Simulation summary

r²SCAN+rVV10 gives Au1 N2 Sr4 [No. 63] a wavelength of the reflectance dip of 530 nm and a reflectance at the dip minimum of 31 %.
r2SCAN predicts that Ag1 Ir4 La6 [No. 63] has a maximum ρλ over the transport axes of 49.9 ×10⁻¹⁶ Ω m².
r2SCAN gives Hf4AgZn [P4/mmm] a CIELAB lightness L* of 77, a color coordinate a* of 4, a CIE 1976 b* coordinate of -3 and a CIELAB chroma C* of 5.
r²SCAN+U gives K2Mn(SO4)F3 [P21/c] an effective density of states at the valence band edge at 300 K of 3.1e+20 per cm³, a ΔE to next VB (same spin) of 0.00 eV and a magnitude of the VBM offset between spin channels of 0.38 eV.
r2SCAN gives O4 Ra1 W1 [No. 88] a volume per atom of 18.0 A^3/atom.
r2SCAN predicts that CaTi2O5 [Cmcm] has a Ti 3d electron count per atom (filled states) of 2.0, an occupied Ti 3d band centre relative to the VBM of -2.52 eV, an O 2p electron count per atom (filled states) of 4.9 and an occupied O 2p band centre relative to the VBM of -1.92 eV.
r²SCAN+rVV10 gives ordered Sr0.5Ca0.5I2 [No. 10] a formation energy relative to the convex hull of 12 meV per atom, a cohesive energy per atom of 3.55 eV/atom, a D_calc of 4.09 g/cm^3 and an energy of formation including the spin-orbit interaction of -1.865 eV/atom.
r2SCAN predicts that AgBi(SeO4)2 [I-4] has a calculated electronic band gap of 2.40 eV.
r2SCAN gives La2Mg3Ni2In [Cm] a Re(ε) at 633 nm of -0.02 and an imaginary part of the dielectric function at 633 nm of 27.
r2SCAN predicts that Zr6AlSn [P4/mmm] has a R(450 nm) of 56 %, a R(550 nm) of 54 %, a R(633 nm) of 54 % and a R(650 nm) of 55 %.
r2SCAN predicts that O24 P1 Si5 Y1 Zr5 [No. 21] has an Y 4d electron count per atom (filled states) of 1.2, an occupied Y 4d band centre relative to the VBM of -3.10 eV, a Zr 4d electron count per atom (filled states) of 1.7, an occupied Zr 4d band centre relative to the VBM of -3.52 eV, a Si 3p electron count per atom (filled states) of 0.8 and an occupied Si 3p band centre relative to the VBM of -4.13 eV.
r2SCAN gives Fe8 Ti3 Y1 [No. 160] a magnetic moment of 1.13 Bohr magnetons per atom.
r²SCAN+rVV10 predicts that Ca4 Se5 Y1 [No. 139] has an average partial charge on calcium by Bader partitioning of 1.47 e, an average partial charge on yttrium by Bader partitioning of 1.77 e and an average partial charge on selenium by Bader partitioning of -1.53 e.
r2SCAN gives In4 La1 Mg1 Pd2 [No. 38] (remark: metallic, and in good metals electrons carry most of the heat) a ratio of bulk modulus to shear modulus of 2.65, a speed of longitudinal sound waves of 3.88 km s⁻¹, a shear sound velocity of 1.95 km s⁻¹, a Debye-averaged speed of sound of 2.18 km s⁻¹, a θD of 230 K and a κ_min of 0.54 W m⁻¹ K⁻¹.
r2SCAN gives Ag1 Ca2 Cu4 Ge3 [No. 115] a Drude plasma frequency of 4.94 eV, a Fermi-surface rms average of vF of 6.73 ×10⁵ m/s, a ρλ of 14.2 ×10⁻¹⁶ Ω m², a smallest principal plasma frequency of 3.88 eV, an ωp,max of 5.40 eV and a ρλ product along the best axis of 12.0 ×10⁻¹⁶ Ω m².
r2SCAN gives Cd1 Na2 O4 Sn1 [No. 10] a volume per atom of 12.5 A^3/atom.
r2SCAN gives SrPdAs [P63/mmc] a width of the photon-energy range with hyperbolic dispersion of 0.61 eV and a mean imaginary part of the interband dielectric function from 800 to 2500 nm of 8.3.
r2SCAN gives TiV5Mo2 [I4/mmm] an unscreened intraband plasma energy of 6.35 eV, a ħω of the lowest plasmon of 10.66 eV, a −Re(ε)/Im(ε) at a wavelength of 633 nm of 0.03, a solar absorptance of an opaque sample of 35 %, a light transmittance τv of a 10 nm layer of 19 % and a width of the photon-energy range with hyperbolic dispersion of 0.00 eV.
r²SCAN+rVV10 gives In1 Pd4 Sb12 [No. 204] a volume per atom of 25.2 A^3/atom.
r2SCAN gives Al2 Au3 [No. 62] a N(EF) of 0.21 per eV per atom.
r2SCAN gives Li3ScTi2Se6 [C2/m] a NN Ti–Se separation of 2.61 Å, a NN Sc–Se separation of 2.69 Å and a NN Li–Se separation of 2.71 Å.
r2SCAN predicts that Ca3 La1 Mg2 [No. 26] has a magnetic moment of 0.07 Bohr magnetons per atom.
r²SCAN+rVV10 gives TlMgPO4·6H2O [Pmn21] a calculated aV (lowest direct gap) of -5.81 eV and a bulk modulus of 50.6 GPa.
r²SCAN+U gives Cr2 Li6 O7 [No. 2] a ⟨V_Bader⟩(Li) of 3.0 Å^3, a ⟨V_Bader⟩(Cr) of 6.8 Å^3 and a ⟨V_Bader⟩(O) of 14.2 Å^3.